First-principles data

At the RPBE//r²SCAN+rVV10 level, the reaction OH* → O* + H* (decomposition of an adsorbed fragment; the group's H moves to a surface N atom that is three or more bonds from its site, and its O atom bonds to a surface Ga atom that is two bonds from its site) at two bonded surface atoms (Ga-OH and N-H) on otherwise clean GaN(11-20) (1.14 nm² cell) (remark: not checked against measurements) shows a reaction energy of 1.26 eV.